Simulation summary

CCSD(T)//PBE0-D3(BJ) gives the gas-phase reaction [TaF5]2 → 2 TaF5 (remark: not checked against measurements) a dissociation enthalpy ΔH at 298 K of 117.0 kJ mol⁻¹.
CCSD(T)//PBE0-D3(BJ) predicts that the gas-phase reaction [InCl2Br]2 → 2 InCl2Br has a dissociation enthalpy ΔH at 298 K of 124.3 kJ mol⁻¹.